PBEsol run on orthorhombic yttrium tungsten oxide (YWO4) (space group Cmmm) finished: elastic Debye temperature = 447.7 K
PBEsol run on monoclinic cadmium titanium oxide (Cd2TiO4) (space group C2/m) finished: elastic Debye temperature = 350.5 K
PBEsol run on orthorhombic W-Mo-Ru-Pt compound W2Mo2Ru3Pt (space group Cmm2) finished: elastic Debye temperature = 418.5 K
PBEsol run on rhombohedral hafnium titanium sulfide (Hf3TiS8) (space group R-3m) finished: elastic Debye temperature = 284.7 K
r²SCAN run on monoclinic CsAgLi2Sn2S4 (space group Cm) finished: elastic Debye temperature = 133.7 K
PBEsol run on Ca3S2Te (space group P-3m1) finished: elastic Debye temperature = 359.9 K
PBEsol run on triclinic CsVTeSe2 (space group P-1) finished: elastic Debye temperature = 120.1 K
PBEsol run on trigonal Mg2Cd2S3Se (space group P3m1) finished: elastic Debye temperature = 240.5 K